Simulation summary

At the ωB97M-V/SMD//B3LYP-D4 with no outer waters level, [Fe(CH3N5)(OH)2(H2O)3]+ in water (distorted octahedral, sextet, ligand bound by 1 ring N, protonated at ring N; ligand, in any protonation state: 5-aminotetrazolate) shows a Wiberg bond order between iron and the coordinated ring nitrogen of 0.24, a lowest Fe–OH Wiberg bond index of 0.55, a maximum Fe–OH Wiberg bond index of 0.58, a Fe–Ow Wiberg bond index (min) of 0.13 and a maximum Fe–OH₂ Wiberg bond index of 0.18.